We ran r2SCAN+rVV10//rev-vdW-DF2 on the reaction Ru(acac)2(CO)2* → Ru(acac)2(CO)* + CO* on Ru(0001) precovered with 23.9 B per nm² (1.59 nm² cell, acac: acetylacetonate) (remark: the same calculation in rev-vdW-DF2 missed its lab check on clean surfaces' barriers; the barrier may be too high, as the path starts above the reactants' lowest state; the saddle has no imaginary mode on a rigid slab; the surface itself rearranges; the search may have missed a lower arrangement of the layer) and found that its transition-state energy referenced to the vapor-phase reactant is -0.95 eV and its ΔΔE_TS (covered − clean, each vs. gas phase) is 2.51 eV. When the reaction HCOOH* → COOH* + H* on Rh(111) precovered with 1.9 (MeCp) per nm² (1.57 nm² cell) is calculated with optB88-vdW//rev-vdW-DF2 (remark: the same calculation in rev-vdW-DF2 missed its lab check on clean surfaces' barriers; any barrier to entering the layer is left out), the transition-state energy referenced to the vapor-phase reactant is -0.28 eV.